Zr3SeS2 [#155] was studied in OFR2, where its E_mix (ref. ZrS and ZrSe, both P-6m2) equals 19.29 meV per atom.